DFT results

According to r²SCAN+rVV10, Ga3AlO6 (space group Pna2_1) has a m_h* along the heaviest direction of 25.18 mₑ and an energy separation between the highest and second-highest valence bands at the VBM k-point of 0.02 eV. At the r²SCAN+rVV10 level, Dy3CdO2(BH4)2Br4F (space group P3) shows a m_h* along the heaviest direction of 17.46 mₑ. According to r2SCAN, InAsO3 (space group Pnma) has a m_h* along the heaviest direction of 4.22 mₑ, an energy separation between the highest and second-highest valence bands at the VBM k-point of 0.03 eV, a minimum VB1–VB2 splitting over states near the VBM of 0.00 eV and a splitting between the spin-up and spin-down valence band maxima of 0.00 eV. At the r2SCAN level, Cu3Al7O12 (space group P-31m) (remark: or more) shows a m_h* along the heaviest direction of 50 mₑ. According to r²SCAN+rVV10, SrAlSbO (space group P6_3mc) has a m_h* along the heaviest direction of 5.21 mₑ, an energy separation between the highest and second-highest valence bands at the VBM k-point of 0.00 eV, a minimum VB1–VB2 splitting over states near the VBM of 0.00 eV and a splitting between the spin-up and spin-down valence band maxima of 0.00 eV. At the r²SCAN+rVV10 level, n = 2 Ruddlesden–Popper phase SrPr2Al2O7 (remark: or more) shows a m_h* along the heaviest direction of 50 mₑ. At the r2SCAN level, Mg8Zn3GaSe12 (space group Cm) (remark: or more) shows a m_h* along the heaviest direction of 50 mₑ. At the a calculation of effective masses (r²SCAN on HSE06's structure, without spin-orbit coupling) level, Zn3Al4O9 (space group R3m) (remark: or more) shows a m_h* along the heaviest direction of 50 mₑ. At the r2SCAN level, SrSmGaO4 (space group Pna21) (remark: or more) shows a m_h* along the heaviest direction of 50 mₑ. At the r2SCAN level, Mg11ZnP4N4 (space group P1) shows a m_h* along the heaviest direction of 1.24 mₑ, an energy separation between the highest and second-highest valence bands at the VBM k-point of 0.12 eV, a minimum VB1–VB2 splitting over states near the VBM of 0.07 eV and a splitting between the spin-up and spin-down valence band maxima of 0.00 eV.